Simulation summary

compound & space group & system & functional & remark & result \\
\hline
VYO$_{4}$ & I4$_{1}$/amd & Mo incorporated on the vanadium sublattice & r2SCAN with HSE06 band edges & further charges may be stable & unpaired electron number in the q = +1 state 0.00; unpaired electron number in the q = 0 state 1 \\
Nb$_{2}$O$_{14}$S$_{3}$ & Pna2$_{1}$ & Ti incorporated on the Nb sublattice, 4a (0.12, 0.62, 0.05) & r2SCAN with HSE06 band edges & - & unpaired electron number in the q = +2 state 1; unpaired electron number in the q = +1 state 0.00; unpaired electron number in the q = 0 state 1; unpaired electron number in the q = -1 state 0.00 \\
In$_{4}$AsP$_{3}$ & P-43m & O incorporated on the P sublattice & r2SCAN+rVV10 with HSE06 band edges & - & unpaired electron number in the q = +1 state 0.00; unpaired electron number in the q = 0 state 1; unpaired electron number in the q = -1 state 0.00 \\
V$_{2}$MgAg$_{2}$BaO$_{8}$ & P-3 & O vacancy, 6g (0.09, 0.33, 0.68) & r2SCAN with HSE06 band edges & - & unpaired electron number in the q = +2 state 0.00; unpaired electron number in the q = +1 state 1; unpaired electron number in the q = 0 state 0.00; unpaired electron number in the q = -1 state 1 \\
Bi2Si2O7 & C2/m & V on Bi's site & r2SCAN with HSE06 band edges & - & unpaired electron number in the q = +2 state 0.00; unpaired electron number in the q = +1 state 1; unpaired electron number in the q = 0 state 2; unpaired electron number in the q = -1 state 3 \\
In$_{2}$CuAgS$_{4}$ & I-42m & antisite Cu on the In sublattice & r2SCAN with HSE06 band edges & further charges may be stable & unpaired electron number in the q = 0 state 2; unpaired electron number in the q = -1 state 1 \\
MgSeO4 & Cmcm & Al on Mg's site & r2SCAN with HSE06 band edges & - & unpaired electron number in the q = +1 state 0.00; unpaired electron number in the q = 0 state 1; unpaired electron number in the q = -1 state 0.00 \\
AlY$_{3}$O$_{6}$ & Cmc2$_{1}$ & Si incorporated on the Al sublattice & r2SCAN with HSE06 band edges & - & unpaired electron number in the q = +1 state 0.00; unpaired electron number in the q = 0 state 1; unpaired electron number in the q = -1 state 0.00 \\